formula  system  method  remark  W 4f7/2 core-level binding energy relative to E<sub>F</sub> (calibrated against one experimental peak) [eV]  W 4f7/2 BE shift from the substrate signal [eV]
bare W(110)  surface W atom (bonded to 10 W, and to O of the adsorbate; 0.1 Å above the adsorbate-free surface's top heavy atom; one of 2 alike) beside intact adsorbed CoCp(CO)2, coverage 0.88 per nm²  RPBE ΔSCF on r²SCAN+rVV10 geometries  its lab check passed, but had no case like this; at best metastable, as a reacted form is lower  31.38  -0.01